With LC-ωPBE, we obtain for a Si dangling bond bonded to two Si atoms and one O atom near the SiO2/strained Si0.75Ge0.25(001) interface, Si0.75Ge0.25 at the in-plane lattice constant of Si (0.7 Å into the Si0.75Ge0.25 from interface 2, total charge 0, reaction: Si• + H2O → Si-OH + H) (remark: one path at one site in one model; the released atom ends up bonded, not free; an end point may not be fully relaxed; not checked against measurements) an energy of the final state with respect to the neutral dangling bond plus free H2O of 0.01 eV.